HSE06 on r²SCAN geometries gives an In atom (with a share of the trapped electrons; neighbours O at 2.21, 2.25, 2.26 and 2.28 Å; nearest metal In at 2.83 Å; 1.59 Å from the defect) at an O vacancy holding one H (charge -1; as H on metal; the missing O was bonded to 3 In and 1 Ga; nearest metals In at 1.6 Å, In at 1.8 Å, In at 2.2 Å, Zn at 3.5 Å and Ga at 3.6 Å) in glassy InGaZnO4 (remark: such values missed their lab check, which had only other elements; a learned potential made the glass; metals trap two of the electrons, and in HSE06 such forms are almost never as stable as charge +1) a ¹¹⁵In nuclear quadrupole coupling constant (C_Q) of -216 MHz and an EFG tensor asymmetry of 0.47.